Simulation summary

DFT (r2SCAN) predicts that TbTiTaN4 (P21/c) has a volume of 11.5 Å³/atom.

r2SCAN+rVV10 gives InSiTe3 (R-3) a net magnetic moment of 0.00 μB/atom.